an extra Sn atom in amorphous Al2O3, charge 0, mean over cells' lowest sites
functional: HSE06 on r2SCAN geometries
remark: not checked against measurements; a learned potential made the glass
formation energy with μ_Sn set to the energy of an isolated Sn atom: 0.23 eV

diamond-cubic Ge (space group Fd-3m), migration of the tungsten interstitial, path: the lowest for long-range travel, charge 0
functional: r2SCAN
remark: a change of spin could lower the barrier; a rival form or path lies close; this method missed its lab check
energy barrier to migration with the cell volume changed hydrostatically by -1.5%: 0.744 eV
energy barrier to migration with the cell volume changed hydrostatically by +1.5%: 0.490 eV
activation energy for migration in the most favorable orientation, (001) biaxial strain of -2%: 0.805 eV
activation energy for migration in the most favorable orientation, (001) biaxial strain of +2%: 0.366 eV
Em under [110] uniaxial stress at -1% strain (most favourable orientation): 0.630 eV
Em under [110] uniaxial stress at +1% strain (most favourable orientation): 0.528 eV

aniline adsorbed on aminated monoclinic HfO2(001), with 3.8 bridging NH2 and 3.8 bridging OH per nm², molecular adsorption, coverage 0.95 nm⁻²
functional: r2SCAN+rVV10
remark: the surface is metastable, as it has a lower form
shortest bond from adsorbate N to surface Hf: 2.56 Å
shortest hydrogen bond donated by the adsorbate's N-H group, H···O distance: 2.04 Å
maximum adsorption-induced C–N bond length change: 0.029 Å
maximum adsorption-induced N–H bond length change: 0.016 Å

cyclo[CH(O)CH2CH2CHCHCH]* + O* → cyclo[CH(O)CH2CHCHCHCH]* + OH* on Rh(111)
functional: RPBE//rev-vdW-DF2
E_act vs. separately adsorbed reactants: 1.36 eV